Calculated properties

(110)-oriented Ti₅Ni₃ surface in P4/mmm, 8.4 Å thick / r2SCAN / mean distance to the nearest neighbour 2.431 Å / distance between the film's outermost nuclei 6.788 Å / shortest distance between two atoms 2.365 Å
Sc₄IrNi₂Cu in R3̄m / PBEsol / bulk modulus 125 GPa
Na4UO5 in I4/m, (001) surface, 9.2 Å film / vdW-DF-cx / computed band gap 2.0 eV
(110)-oriented MgZrPdZn surface in F4̄3m, 9.2 Å thick / r2SCAN+SOC / density of states within about 0.2 eV of the Fermi level 0.612 states/eV per atom